Ag4Ga4S6TeSe in P1 / DFT-r2SCAN / conduction-band effective mass: 0.16 mₑ